DFT results

Q: What does GGA-PBE give for HfMoN2 (P-6m2)?
A: The lattice parameter a is 2.958 Å, the c-axis lattice parameter is 5.823 Å, the crystal density is 11.38 g/cc, the mean nearest-neighbor separation is 2.211 Å and the shortest interatomic distance is 2.176 Å.

Q: What does GGA-PBEsol give for GeMoSi3W (Pm)?
A: The lattice parameter a is 6.456 Å, the cell length b is 3.225 Å, the c-axis lattice parameter is 7.918 Å, the crystal density is 8.795 g/cc, the mean nearest-neighbor separation is 2.595 Å and the conventional-cell β is 90.00 deg.

Task: estimate the GGA-PBEsol result for Cu incorporated on the Fe sublattice (CuFe) (next to 4 Co, 4 Fe and 4 Pt) in CoFe5Ni2Pt2 (Pmm2) (doped with 20% copper).
Answer: lattice parameter a 2.603 Å, cell length b 3.531 Å, c-axis lattice parameter 12.98 Å, ⟨dNN⟩ (dopant site, 12-fold coordination) 2.579 Å and volumetric strain based on volume per atom 0.067 %

Q: What does GGA-PBEsol give for ordered Ga0.5Al1.5O3 (Pm)?
A: The lattice parameter a is 5.294 Å, the cell length b is 3.056 Å and the c-axis lattice parameter is 6.102 Å.

Q: What does GGA-PBEsol give for ZrTiSi2 (Pmn21)?
A: The lattice parameter a is 3.700 Å, the cell length b is 6.697 Å, the c-axis lattice parameter is 5.140 Å, the crystal density is 5.090 g/cc, the mean nearest-neighbor separation is 2.525 Å and the shortest interatomic distance is 2.426 Å.

Task: estimate the r²SCAN result for SnSi2 (I-4m2).
Answer: lattice parameter a 4.107 Å, c-axis lattice parameter 17.51 Å, crystal density 3.934 g/cc, mean nearest-neighbor separation 2.493 Å and smallest separation between two non-hydrogen atoms 2.419 Å

Q: What does GGA-PBE give for CGeSi2 (Pmn2_1)?
A: The lattice parameter a is 3.342 Å, the cell length b is 6.398 Å, the c-axis lattice parameter is 5.622 Å, the crystal density is 3.890 g/cc, the mean nearest-neighbor separation is 2.038 Å and the shortest interatomic distance is 1.925 Å.

Q: What does GGA-PBE give for TiCuAl4 (I-4m2)?
A: The lattice parameter a is 3.913 Å and the c-axis lattice parameter is 23.68 Å.

Q: What does GGA-PBEsol give for W?
A: The lattice parameter a is 3.153 Å, the crystal density is 19.48 g/cc, the mean nearest-neighbor separation is 2.731 Å and the average distance between W and its 8 nearest neighbours is 2.731 Å.
As measured, it has a = 3.165 Å (cubic, 293 K, asymmetric X-ray film method) and a density of 19.1 g/cm³ (288 to 293 K).

Q: What does GGA-PBEsol give for AgInTe2 chalcopyrite?
A: The lattice parameter a is 6.430 Å, the c-axis lattice parameter is 12.77 Å, the crystal density is 6.012 g/cc, the mean nearest-neighbor separation is 2.762 Å and the average distance between In and its 4 nearest neighbours is 2.811 Å.
Experimentally, it has a = 6.43, c = 12.64 Å (chalcopyrite, polycrystal, X-ray powder diffraction) and a density of 6.08 g/cm³ (chalcopyrite).

Q: What does GGA-PBE give for ordered CdS0.5Se0.5 (R3m)?
A: The lattice parameter a is 4.275 Å, the c-axis lattice parameter is 20.98 Å, the crystal density is 5.038 g/cc, the mean nearest-neighbor separation is 2.591 Å and the shortest interatomic distance is 2.561 Å.

Task: estimate the GGA-PBEsol result for ordered Sn0.25Ge0.375Si0.375 (R3m).
Answer: lattice parameter a 4.099 Å and c-axis lattice parameter 40.32 Å